Calculated properties

With r²SCAN, we obtain for the Ag-Au-In compound AgAuIn4 (space group P4/mmm) an absorption cross section per unit volume of a small sphere in water from 400 to 700 nm of 7.4 μm²/μm³ and an absorption cross section per unit volume of a small sphere in water from 700 to 1350 nm of 3.6 μm²/μm³.

With r²SCAN, we obtain for the La-Ru-In compound La6Ru2In (space group C2/m) an absorption cross section per unit volume of a small sphere in water from 400 to 700 nm of 14 μm²/μm³ and an absorption cross section per unit volume of a small sphere in water from 700 to 1350 nm of 5.0 μm²/μm³.

With r²SCAN, we obtain for the Ir-Sn compound IrSn2 (space group Cmce) an absorption cross section per unit volume of a small sphere in water from 400 to 700 nm of 12 μm²/μm³ and an absorption cross section per unit volume of a small sphere in water from 700 to 1350 nm of 7.0 μm²/μm³.

With r²SCAN, we obtain for the Sc-Ni-Ga compound Sc4Ni3Ga (space group R-3m) an absorption cross section per unit volume of a small sphere in water from 400 to 700 nm of 17 μm²/μm³ and an absorption cross section per unit volume of a small sphere in water from 700 to 1350 nm of 12 μm²/μm³.

Calculations on the zirconium iridium germanide Zr2IrGe2 (space group P4/mbm) with r²SCAN yield an absorption cross section per unit volume of a small sphere in water from 400 to 700 nm of 10 μm²/μm³ and an absorption cross section per unit volume of a small sphere in water from 700 to 1350 nm of 3.4 μm²/μm³.

With r²SCAN, we obtain for the Np-Co compound NpCo2 (space group R3m) an absorption cross section per unit volume of a small sphere in water from 400 to 700 nm of 9.4 μm²/μm³ and an absorption cross section per unit volume of a small sphere in water from 700 to 1350 nm of 3.4 μm²/μm³.

With r²SCAN, we obtain for the Ti-W-Co compound Ti4WCo3 (space group P4/mmm) an absorption cross section per unit volume of a small sphere in water from 400 to 700 nm of 9.7 μm²/μm³ and an absorption cross section per unit volume of a small sphere in water from 700 to 1350 nm of 5.2 μm²/μm³.

With r²SCAN, we obtain for the palladium gold telluride Pd9AuTe2 (space group P4/mmm) an absorption cross section per unit volume of a small sphere in water from 400 to 700 nm of 15 μm²/μm³ and an absorption cross section per unit volume of a small sphere in water from 700 to 1350 nm of 3.3 μm²/μm³.

With r²SCAN, we obtain for the La-Y-Ni-Al compound LaYNi2Al4 (space group Amm2) an absorption cross section per unit volume of a small sphere in water from 400 to 700 nm of 17 μm²/μm³ and an absorption cross section per unit volume of a small sphere in water from 700 to 1350 nm of 5.0 μm²/μm³.

Calculations on Fe2VGe (space group Fm-3m) with r²SCAN yield an absorption cross section per unit volume of a small sphere in water from 400 to 700 nm of 9.1 μm²/μm³ and an absorption cross section per unit volume of a small sphere in water from 700 to 1350 nm of 3.8 μm²/μm³.

Calculations on the calcium lanthanum arsenide CaLa2As3 (space group P-3m1) with r²SCAN+rVV10 yield an absorption cross section per unit volume of a small sphere in water from 400 to 700 nm of 14 μm²/μm³ and an absorption cross section per unit volume of a small sphere in water from 700 to 1350 nm of 14 μm²/μm³.

Calculations on the titanium niobium selenide TiNb2Se6 (space group C2/m) with r²SCAN+rVV10 yield an absorption cross section per unit volume of a small sphere in water from 400 to 700 nm of 18 μm²/μm³ and an absorption cross section per unit volume of a small sphere in water from 700 to 1350 nm of 7.3 μm²/μm³.